First-principles data

[r²SCAN] Hf2Cu2In (P4/mbm, tetragonal): calculated energy band gap = 0.00 eV
[r²SCAN] Cs2MgF4 (I4/mmm, tetragonal): enthalpy of formation = -3.34 eV/atom
[r²SCAN] Ca3Pd15Sb2 (P4/mmm, tetragonal), hydrogen interstitial (H_{i}): binding energy of a single interstitial H atom = 0.57 eV, effective volume of one added hydrogen atom = 2.7 Å³, change in the cell's net magnetic moment due to a single hydrogen interstitial = 0.00 μ_B
[r²SCAN] NbMoAs2S4 (P2/m), (001) surface: work function Φ = 6.23 eV